Calculated properties

According to transition-state theory on rev-vdW-DF2//r2SCAN+rVV10, the reaction O-H* + Si2Cl6 → O-Si(SiCl3)Cl2* + HCl at a full inhibitor layer of (dimethylamino)trimethylsilane (bound by SiMe3(NMe2) + H* → SiC3H9* + C2H7N; 2.8 per nm²), less one molecule per cell, on a-SiO2 with an OH site density of 4.1 sites/nm² (1.45 nm² cell, gas at 10 Pa) (remark: not checked against measurements; one patch of a glass that a learned potential made; the slab has a lower form; with estimated vibrations) has a log10 of the net rate per site in s⁻¹, ignoring competing reactions (250 °C) of -8.5, a log10 of the net rate per site in s⁻¹, ignoring competing reactions (400 °C) of -6.9 and a log10 of the net rate per site in s⁻¹, ignoring competing reactions (550 °C) of -5.9.

At the transition-state theory on optB88-vdW//r2SCAN+rVV10 level, the reaction N-H* + RuCp2 → N-Ru(C5H5)* + CpH (RuCp2 = bis(cyclopentadienyl)ruthenium) on amorphous Si3N4, surface groups: 4.3 NH2/nm² + 4.3 NH/nm² (1.16 nm² cell, gas at 10 Pa) (remark: r2SCAN+rVV10 missed its lab check on sticking probabilities; its edge-sharing tetrahedra may be unusually reactive; one patch of a glass that a learned potential made; the slab has a lower form) shows a log10 of the net rate per site in s⁻¹, ignoring competing reactions (150 °C) of -17.6, a log10 of the net rate per site in s⁻¹, ignoring competing reactions (250 °C) of -14.3, a log10 of the net rate per site in s⁻¹, ignoring competing reactions (350 °C) of -12.1 and a log10 of the net rate per site in s⁻¹, ignoring competing reactions (450 °C) of -10.5.

At the transition-state theory on rev-vdW-DF2//r2SCAN+rVV10 level, the reaction RuO4 → RuO3* + O* at a full inhibitor layer of (dimethylamino)dimethyl(octyl)silane (bound by SiMe2(nOct)(NMe2) → SiC12H28N* + ½ H2; 1.3 per nm²) on bare Cu(111) (1.48 nm² cell, gas at 10 Pa) (remark: not checked against measurements; the product can fall back, so it assumes a further step that takes 1 s; with estimated vibrations) shows a log10 of the net rate per site in s⁻¹, ignoring competing reactions (150 °C) of -9.5, a log10 of the net rate per site in s⁻¹, ignoring competing reactions (250 °C) of -7.5 and a log10 of the net rate per site in s⁻¹, ignoring competing reactions (350 °C) of -6.2.

At the transition-state theory on HSE06-D3(BJ)//r2SCAN+rVV10 level, the reaction MoCl5 → MoCl4* + Cl* at a full inhibitor layer of acetylacetone (enol) (bound by Hacac + OH* → C5H7O2* + H2O; 2.0 per nm²), less one molecule per cell, on amorphous TiO2 with 4.1 OH per nm² (1.46 nm² cell, gas at 10 Pa) (remark: not checked against measurements; from a constrained structure, not a true saddle; one patch of a glass that a learned potential made; the product can fall back, so it assumes a further step that takes 1 s; the true top may be higher; with estimated vibrations) shows a log10 of the net rate per site in s⁻¹, ignoring competing reactions (250 °C) of 2.1, a log10 of the net rate per site in s⁻¹, ignoring competing reactions (400 °C) of -1.4 and a log10 of the net rate per site in s⁻¹, ignoring competing reactions (550 °C) of -3.7.

According to transition-state theory on rev-vdW-DF2//r2SCAN+rVV10, the reaction HfI4 → HfI3* + I* at a full inhibitor layer of pyridine (bound by pyridine → C5H4N* + ½ H2; 4.7 per nm²) on bare W(110) (1.48 nm² cell, gas at 10 Pa) (remark: not checked against measurements; from a constrained structure, not a true saddle; the inhibitors move aside, over an unknown barrier; the product can fall back, so it assumes a further step that takes 1 s; with estimated vibrations) has a log10 of the net rate per site in s⁻¹, ignoring competing reactions (150 °C) of -18.9, a log10 of the net rate per site in s⁻¹, ignoring competing reactions (250 °C) of -18.0 and a log10 of the net rate per site in s⁻¹, ignoring competing reactions (350 °C) of -17.4.

According to transition-state theory on optB88-vdW//r2SCAN+rVV10, the reaction Zr(NMe2)4 → Zr(NMe2)3* + NMe2* (Zr(NMe2)4 = tetrakis(dimethylamido)zirconium) on a-Al2O3 with an OH site density of 7.2 sites/nm² (1.11 nm² cell, gas at 10 Pa) (remark: r2SCAN+rVV10 missed its lab check on sticking probabilities; crowded by its periodic images; includes a surface proton's move; one patch of a glass that a learned potential made; other bonds change too; the product can fall back, so it assumes a further step that takes 1 s; the saddle may be that of another motion; the slab has a lower form; with estimated vibrations) has a log10 of the net rate per site in s⁻¹, ignoring competing reactions (150 °C) of -8.3, a log10 of the net rate per site in s⁻¹, ignoring competing reactions (250 °C) of -7.2, a log10 of the net rate per site in s⁻¹, ignoring competing reactions (350 °C) of -9.1 and a log10 of the net rate per site in s⁻¹, ignoring competing reactions (450 °C) of -10.8.

According to transition-state theory on r2SCAN+rVV10, the reaction O-H* + Ru(EtCp)2 → O-Ru(EtCp)* + EtCpH (Ru(EtCp)2 = bis(ethylcyclopentadienyl)ruthenium) at a full inhibitor layer of butylphosphonic acid (bound by BuPO3H2 + OH* → PC4H10O3* + H2O; 3.3 per nm²) on a-HfO2 with an OH site density of 6.7 sites/nm² (1.19 nm² cell, gas at 10 Pa) (remark: not checked against measurements; one patch of a glass that a learned potential made; with estimated vibrations) has a log10 of the net rate per site in s⁻¹, ignoring competing reactions (150 °C) of -35.9, a log10 of the net rate per site in s⁻¹, ignoring competing reactions (250 °C) of -29.4 and a log10 of the net rate per site in s⁻¹, ignoring competing reactions (350 °C) of -24.9.

At the transition-state theory on optB88-vdW//r2SCAN+rVV10 level, the reaction AlMe3 → C3H8Al* + H* (by C-H scission; AlMe3 = trimethylaluminium) at a full inhibitor layer of butanethiol (bound by BuSH → C4H9S* + ½ H2; 5.7 per nm²), less one molecule per cell, on clean (0001) facet of Ru (1.57 nm² cell, gas at 10 Pa) (remark: not checked against measurements; assumes that the H is carried off; from a constrained structure, not a true saddle; other bonds change too; the top may be a constrained point on the way into the layer; with estimated vibrations) shows a log10 of the net rate per site in s⁻¹, ignoring competing reactions (150 °C) of 0.9, a log10 of the net rate per site in s⁻¹, ignoring competing reactions (250 °C) of 0.5 and a log10 of the net rate per site in s⁻¹, ignoring competing reactions (350 °C) of 0.2.

At the transition-state theory on optB88-vdW//r2SCAN+rVV10 level, the reaction [C4H10N]* + MoO2Cl2 → Cl* + [C4H10N]MoO2Cl* at a full inhibitor layer of butylamine (bound by BuNH2 → C4H10N* + ½ H2; 5.9 per nm²) on clean (110) facet of Mo (1.54 nm² cell, gas at 10 Pa) (remark: not checked against measurements; from a constrained structure, not a true saddle; other bonds change too; the adsorbed precursor is ionized, so this holds only at about one per cell; the top may be a constrained point on the way into the layer; with estimated vibrations) shows a log10 of the net rate per site in s⁻¹, ignoring competing reactions (250 °C) of -20.4, a log10 of the net rate per site in s⁻¹, ignoring competing reactions (400 °C) of -16.0 and a log10 of the net rate per site in s⁻¹, ignoring competing reactions (550 °C) of -13.1.